Computed values

At the r²SCAN level, Zr2Pt9Sb (space group P4/mmm) shows an electrons per atom (filled shells, Sb 5p) of 3.2 and a band centre from the Fermi level (filled shells, Sb 5p) of -5.74 eV.
At the r²SCAN+rVV10 level, C$_{30}$H$_{30}$O$_{6}$S$_{2}$ (space group C2, monoclinic) shows a nearest neighbours (C–H) of 1.08 Å, a nearest neighbours (C–O) of 1.37 Å, a nearest neighbours (C–C) of 1.39 Å and a nearest neighbours (O–S) of 1.50 Å.